Crystal	Space group	Case	Theory	Calculated electronic band gap [eV]	lab value
ordered Ga0.5Al0.5N	Cm	-	HSE06@PBE	4.27	-
GaTe	-	ultrathin sheet, strained +3% along both in-plane axes	HSE06@PBE	1.88	-
CdMg2CuO4	Pm	-	r2SCAN	0.00	-
Sn2CO6	C2	-	HSEsol	3.05	-
Cu6PtGa	P4/mmm	-	RPBE	0.00	-
tetragonal NaNbO3	P4/mbm	+1% biaxial strain in the (100) plane, other dimensions held	LDA	1.49	unstrained NaNbO3 (Pbcm): band gap = 3.26 eV
Al4PAs2Sb	Pmm2	-	HSE06@PBE	1.34	-
GeSi2O6	C222	-	GLLB-SC	7.81	-
B1 NaCl	-	-	GW (G₀W₀@PBE)	8.16	band gap = 8.5 eV (rock-salt, approximate)
Ta5NbC6	P-3m1	-	WC	0.00	-
Ba2PbWO6	I4/m	-	HSE06@PBE	3.17	-
Hf3SiO8	P-4m2	-	HSE06@PBE	3.47	-
ZrCl4	P2/c	-	LDA	3.44	-
BiCuSeO	P4/nmm	+0.8% [100] uniaxial strain	PBE	0.22	unstrained BiCuSeO (ZrCuSiAs type, P4/nmm): band gap = 0.8 eV
Ag2B	P42/mnm	-	SCAN	0.00	-
Ba2LaTaS6	Fm-3m	at 4 GPa	rSCAN	0.88	-